formula	space group	case	method	result
BaBi₂O₄	C2/m, #12	electrons as charge carriers	r2SCAN with spin–orbit coupling	300 K Seebeck coefficient when doped to 1e+18 carriers per cubic centimeter -518 uV/K; 300 K Seebeck coefficient when doped to 1e+19 carriers per cubic centimeter -322 uV/K; 300 K Seebeck coefficient when doped to 1e+20 carriers per cubic centimeter -145 uV/K; 300 K Seebeck coefficient when doped to 1e+21 carriers per cubic centimeter -23 uV/K
CaAl2Sb2O7	R32	electrons	HSE06 with spin–orbit coupling	300 K Seebeck coefficient when doped to 1e+18 carriers per cubic centimeter -608 uV/K; 300 K Seebeck coefficient when doped to 1e+19 carriers per cubic centimeter -409 uV/K; 300 K Seebeck coefficient when doped to 1e+20 carriers per cubic centimeter -211 uV/K; 300 K Seebeck coefficient when doped to 1e+21 carriers per cubic centimeter -44 uV/K
Sr4SbPO	I4mm	electrons	HSE06 with spin–orbit coupling	300 K Seebeck coefficient when doped to 1e+18 carriers per cubic centimeter -351 uV/K; 300 K Seebeck coefficient when doped to 1e+19 carriers per cubic centimeter -167 uV/K; 300 K Seebeck coefficient when doped to 1e+20 carriers per cubic centimeter -50 uV/K
BaSr₅S₆	C2/m, #12	holes	r2SCAN with spin–orbit coupling	300 K Seebeck coefficient when doped to 1e+18 carriers per cubic centimeter 553 uV/K; 300 K Seebeck coefficient when doped to 1e+19 carriers per cubic centimeter 357 uV/K; 300 K Seebeck coefficient when doped to 1e+20 carriers per cubic centimeter 178 uV/K; 300 K Seebeck coefficient when doped to 1e+21 carriers per cubic centimeter 77 uV/K